Simulation summary

Within DFT-r2SCAN, La5Sn3 (P63/mcm, hexagonal) is found to have an a-axis CTE at room temperature of 5.8 10⁻⁶/K, an axial thermal expansivity (1/b)(db/dT) at room temperature of 5.8 10⁻⁶/K and a coefficient of thermal expansion (CTE) in the c direction at room temperature of 17.9 10⁻⁶/K.
Ca2Ga2O5 (Ima2, orthorhombic) was studied in DFT-r2SCAN, where its a-axis CTE at room temperature equals 24.0 10⁻⁶/K, its axial thermal expansivity (1/b)(db/dT) at room temperature equals 1.6 10⁻⁶/K and its coefficient of thermal expansion (CTE) in the c direction at room temperature equals 5.8 10⁻⁶/K.
Within DFT-r2SCAN, alpha-Zn3(BO3)(PO4) is found to have an a-axis CTE at room temperature of 5.0 10⁻⁶/K, an axial thermal expansivity (1/b)(db/dT) at room temperature of 10.2 10⁻⁶/K and a coefficient of thermal expansion (CTE) in the c direction at room temperature of 5.7 10⁻⁶/K.
MnTiO3-I was studied in r²SCAN+U, where its a-axis CTE at room temperature equals 6.9 10⁻⁶/K, its axial thermal expansivity (1/b)(db/dT) at room temperature equals 6.9 10⁻⁶/K and its coefficient of thermal expansion (CTE) in the c direction at room temperature equals 11.6 10⁻⁶/K.